rev-vdW-DF2 with HSE06 band edges predicts that the chromium interstitial in Si (with the pure elements as reservoirs) (remark: a lower state may be missing; not checked against measurements) has a formation energy with Fermi level in mid gap of 2.04 eV and a most stable charge with Fermi level in mid gap of 1 e. optB88-vdW//rev-vdW-DF2 gives COH(ads) → CO(ads) + H(ads) on Al-terminated Al3Ta(110) (remark: the same calculation in rev-vdW-DF2 missed its lab check) an activation barrier from the adsorbed reactant of 0.81 eV. r2SCAN+rVV10//rev-vdW-DF2 gives an adsorbed layer of NH3 on Si-terminated MnP-type RhSi(011), indexed with b < a < c (1.58 nm² cell) (remark: not checked against measurements) a mean adsorption energy per adsorbate (negative if bound) (0.6 per nm²) of -1.31 eV, a mean adsorption energy per adsorbate (negative if bound) (2.5 per nm²) of -1.12 eV and a mean adsorption energy per adsorbate (negative if bound) (3.8 per nm²) of -0.90 eV. RPBE on rescaled r2SCAN geometries gives a freestanding 1.19-nm-thick (101)-oriented thin film of tetragonal WSi2 in #139 (12 atomic layers, both faces Si-terminated and cut 0.99 Å above the next W layer, 300 K, current along [1-1-1]) (remark: not checked against measurements) a ballistic conductance per width of 6.47 G₀/nm, a ballistic conductance per cross-sectional area of 0.418 ×10¹⁵ S/m², a ratio to the bulk's ballistic conductance per area of 2.62 and a ratio to the bulk's conductivity (at the same constant relaxation time) of 1.20. PBEsol ΔSCF on r2SCAN+rVV10 geometries predicts that a C atom (in C11H13Hf; bonded to 3 H and Hf, and to 3 Ru of the surface) of reacted HfCp2Me2 (split into C11H13Hf (on Ru) and CH3 (on Ru)) on bare Ru(0001) (coverage 0.99 per nm²) (remark: its lab check passed, but had no case like this; other products may be lower) has a core-level C 1s binding energy (from the Fermi level, calibrated to one measured line) of 284.98 eV. ωB97M-V/SMD//B3LYP-D4 predicts that the aqueous cleavage of the Si-O bond of Si(CH2Cl)(OH)2-OSiH3 (a cluster model of a low-k film or a silane's monolayer) by HF2⁻ (3 further explicit waters, etchant at 1 mol/L, associative path) (remark: this method missed its lab check) has a gas-phase electronic part of the Gibbs energy barrier at 25 °C of -98.5 kJ/mol, a continuum solvation part of the Gibbs energy barrier at 25 °C of 73.0 kJ/mol, a zero-point part of the Gibbs energy barrier at 25 °C of 18.3 kJ/mol, a thermal enthalpy part of the Gibbs energy barrier at 25 °C of -3.1 kJ/mol and an entropic (-TΔS) part of the Gibbs energy barrier at 25 °C of 62.2 kJ/mol. PBEsol on r2SCAN geometries predicts that one impact of a neutral 25 eV Ar atom on initially bare Cu(111), after adding 9.1 Cl per nm² (incident along the normal, on a line that passes 0.30 Å from Cu 0.5 Å below the top and 1.30 Å from Cu 2.5 Å below the top, slab at 0 K, at the moment of the greatest force on the projectile) (remark: not checked against measurements; one trajectory, not a mean) has a potential energy (relative to the slab at rest and the projectile far away) of 15.63 eV. HSE06 predicts that O-deficient site (V_O) with 2 H added, close to the a-Al2O3/a-InGaZn4O7 interface (5.2 Å into the amorphous Al2O3 from interface 1) (remark: one site in one model; shallow levels aren't counted; the passivant doesn't stay bonded at the defect; includes a wider rearrangement of the stack) has a stable charge with the Fermi level at the VBM of amorphous InGaZn4O7 of 4 e and a stable charge with the Fermi level at the CBM of amorphous InGaZn4O7 of 2 e. HSE06 ΔSCF on r2SCAN geometries gives an O atom (neighbours Ga at 1.88 Å (which has 3 O), Zn at 1.96 Å (4 O), In at 2.24 Å (5 O), Zn at 2.31 Å (4 O); 2.24 Å from the defect) at an O vacancy (charge 0; the missing O was bonded to 2 In, 1 Ga and 1 Zn; nearest metals Ga at 1.5 Å, In at 1.9 Å, Zn at 2.0 Å, In at 2.6 Å and Ga at 3.0 Å) in amorphous phase of In-Ga-Zn-O with 3:1:2 cation stoichiometry (remark: not checked against measurements; a learned potential made the glass) a core-level O 1s binding-energy shift (relative to its element's mean in the defect-free film) of -0.01 eV. LDA gives wurtzite-structure ZnO with 25% of its cation sites occupied by Be (stress-free, one quasi-random Zn36Be12O48 cell) (remark: not checked against measurements) a static permittivity perpendicular to c (at fixed strain) of 8.70 and a static permittivity along c (at fixed strain) of 9.68. ωB97M-V//ωB97X-D3(BJ) gives gaseous TiPhCl3 (name: trichloro(phenyl)titanium) a C 2p share of the orbital emptied by vertical ionization of 90 %, a Cl 3p share of the orbital emptied by vertical ionization of 6 % and a root-mean-square radius of the orbital emptied by vertical ionization of 2.0 Å. transition-state theory on r2SCAN+rVV10 gives the reaction P-O + H2 → P-H + H-O of one molecule with one P-O bond in borophosphosilicate glass with three B and two P to 14 Si (modelled as Si28B6P4O75) (at one 1.58 Å bond picked for a low transition state, with the attacked P bonded to 4 O, and the leaving O to 1 P and 1 Si at an angle of 122° to the bond) (remark: not checked against measurements; the glass is a bond-switching model; may be several orders of magnitude too high; the highest of 3 saddles; the H passes by way of another atom; a higher saddle may lie on the way; no tunnelling or back reaction) a log10 of the rate constant in s⁻¹ (once the molecule is beside the bond, 25 °C) of -7.5 and a log10 of the rate per bond in s⁻¹ (in equilibrium with the gas at 1 bar, 25 °C) of -11.9. non-spin-polarized r2SCAN+rVV10//rev-vdW-DF2 in VASP gives the reaction CH3C(CH3)C(CH3)CH3* → CH3C(CH2)C(CH3)CH3* + H* on RuAl(100) (remark: the same calculation in rev-vdW-DF2 missed its lab check; these minima needn't be the lowest) a forward barrier from the local minimum just before the transition state of 1.046 eV and a reverse barrier from the local minimum just after the transition state of 1.501 eV. r2SCAN+rVV10 gives the reaction Si-CH3 + NH3 → Si-NH2 + CH4 of one molecule with one Si-CH3 bond in methylated silica glass (SiCOH) with equal numbers of methyl groups and Si atoms (simulation cell Si22C22O33H66) (mean over 2 typical bonds) (remark: barely checked against measurements; the glass is a bond-switching model; probably about 0.2 eV too low, to judge by coupled cluster on molecules; the molecule may have easier ways to react) a transition-state energy (relative to the free gas and the empty glass) of 2.25 eV. RPBE//PBE0-D3(BJ) gives the gas-phase reaction ZnBr2 → ZnBr + Br a reaction enthalpy at 298 K of 336.7 kJ/mol. RPBE//r2SCAN+rVV10 predicts that the etch step (*N)2(*NH)SiF + HF(g) → (*N)2SiF2···*NH2 (HF adding across the Si-N back bond (to *NH), with a neighbouring group of the surface as the proton's relay) on β-Si3N4(0001) slab capped with 6.0 OH/nm² and 6.0 NH/nm² (1.50 nm² cell) (remark: not checked against measurements; the surface is metastable, as it has a lower form) has an adsorption energy before reaction (negative if bound) of -0.26 eV and a reaction energy (from the separated reactants to the product) of 0.81 eV. transition-state theory on r2SCAN+rVV10 gives one HF molecule in organosilicate glass (SiCOH) with two methyl groups to three Si (modelled as Si27C18O45H54) (at one cell's bottleneck, centred 2.19 Å from the nearest atom of the undisturbed glass, closest contact H to H 1.87 Å) (remark: not checked against measurements; the glass is a bond-switching model; may hold only below about 10^3 Pa; a lower path may be missing; uncertain by an order of magnitude or more; a real film may be far more permeable) a log10 of the permeability in mol/(m s Pa) (that cell's, dilute gas, 25 °C) of -10.0. r²SCAN gives a ruthenium substitutional on silicon in zinc blende SiGe in #216 (an ordered alloy, in its lowest form at each charge) (remark: the same atoms are lower as another defect; not checked against measurements) a relaxation volume (charge -1, Fermi level at the valence band top) of -0.1 Å³, a relaxation volume (charge -1, Fermi level at the conduction band bottom) of 2.7 Å³, a slope of the formation energy with tensile biaxial strain in the (001) plane (charge -1, Fermi level at the valence band top, minimum over orientations) of -35 meV/%, a slope of the formation energy with tensile biaxial strain in the (001) plane (charge -1, Fermi level at the valence band top, maximum over orientations) of 19 meV/%, a slope of the formation energy with tensile strain under uniaxial stress along [110] (charge -1, Fermi level at the valence band top, minimum over orientations) of -54 meV/% and a slope of the formation energy with tensile strain under uniaxial stress along [110] (charge -1, Fermi level at the valence band top, maximum over orientations) of 21 meV/%. PBEsol predicts that interstitial nitrogen at the coincidence interface joining Si-terminated NiSi2(111) and Ta-terminated WC-type TaN(0001) (one solute atom per 0.88 nm², matched at 7:12 surface cells, rotated by 10.9°, TaN strained by -1% and -1%) (remark: the same calculation in r2SCAN missed its lab check; an idealized interface, with no sites tried inside the TaN; the conductor would break within itself first) has a Rice-Wang change in the work of separation per solute atom (negative if embrittling) (solute on the NiSi2 fracture surface) of 1.59 eV. ωB97M-V/SMD//B3LYP-D4 predicts that the second transition state in the aqueous cleavage of the Si-N bond of SiH-NH at a corner of the cage Si4(NH)6, whose other corners bear H (a cluster model of silicon nitride) by HF2⁻ (3 further explicit waters, etchant at 1 mol/L, associative path; at this point: Si-N breaks) has a Si-N Wiberg bond order (bond to the leaving group) of 0.20, an intrinsic atomic orbital charge on the central Si of 1.57 e and an intrinsic atomic orbital charge on the leaving N of -1.00 e. ωB97M-V//ωB97X-D3(BJ) gives gaseous TaOI (name: iodooxotantalum) (remark: a ground state's spin is unsure) a change in the cation's energy on relaxing from the neutral's geometry of -0.18 eV and a change in the anion's energy on relaxing from the neutral's geometry of -0.13 eV. DD-PBE0 on HSE06 geometries predicts that a carbon substitutional on silicon adjacent to a carbon substitutional on silicon in low quartz (SiO2) (charge +1, spin 1/2, about C1 symmetry, nucleus: O with 1 Si at 1.66 Å, with the most spin) has an isotropic ¹⁷O hyperfine coupling a of -47.7 MHz, an axial ¹⁷O hyperfine coupling b (A∥ = a + 2b) of -137 MHz, a quadrupole coupling eQVzz/h of ¹⁷O of -16.2 MHz and a net spin on the atom (in its Voronoi cell) of 0.955 electrons. r2SCAN+rVV10 gives hydroxylated MgO(111) (13.1 bridging OH/nm²) after OH → Cl exchange at 9.8 sites per nm² (0.92 nm² cell) (remark: a rebuilt layer, which a real surface needn't reach; this coverage is unstable against its neighbours, or a lower structure was missed) a shift of the vacuum level from the unmodified surface (against the potential deep in the slab) of 4.24 eV. HSE06 (relaxed in HSE06) gives V_O in a-In-Zn-O (In:Zn = 2:1) (remark: a learned potential made the glass; probably too shallow; leaves out levels buried in the valence band; some of its traps are shallow in r2SCAN, and may ionise in a larger cell) a standard deviation over sites of the filled Kohn-Sham defect level (charge 0) of 0.26 eV.